In the lab, unstrained Y2O3 (Ia-3) shows a band gap of 5.5 eV. Calculations on C-type yttrium oxide (-1% biaxial strain in the (001) plane) with HSE06@PBE yield a calculated smallest direct gap of 5.841 eV.
Calculations on Li₂LuCl₅ (I4/m) (-2.25% uniaxial strain along [110]) with HSE06@PBE yield a calculated smallest direct gap of 6.404 eV.
Calculations on Sc2Ge2Te5 (P-3m1) with GLLB-SC yield a calculated smallest direct gap of 1.204 eV.
Calculations on a two-dimensional (2D) nanosheet of AgBiCl₄ (+4% uniaxial strain along a shortest lattice vector) with DFT-r2SCAN yield a calculated smallest direct gap of 1.792 eV.